Computed values

4H-SiC [P63mc, No. 186], S substitutional on C neighboring a vanadium substitutional on Si, 4H polytype, charge +2, spin 1/2, on the quasi-cubic site of C and the quasi-cubic site of Si, about Cs symmetry, nucleus: Si with 4 C at 1.87 to 1.90 Å, 3.19 Å from the atom with the most spin, mean of 2 alike by DD-PBE0 on HSE06 geometries (remark: the isotropic part lacks core polarization) → isotropic ²⁹Si hyperfine parameter A_iso -7.26 MHz, axial spin-dipolar term b of the ²⁹Si A-tensor (A∥ = a_iso + 2b) -0.57 MHz
diamond cubic Si, Se at a substitutional site neighboring Sn at a substitutional site, charge +1, spin 1/2, about C3v symmetry, nucleus: Si with 4 Si at 2.35 to 2.36 Å, 3.87 Å from the atom with the most spin, mean of 3 alike by PBEsol on HSE06 geometries (remark: probably depends on the cell's size; the isotropic part lacks core polarization) → isotropic ²⁹Si hyperfine parameter A_iso -5.70 MHz, axial spin-dipolar term b of the ²⁹Si A-tensor (A∥ = a_iso + 2b) -0.52 MHz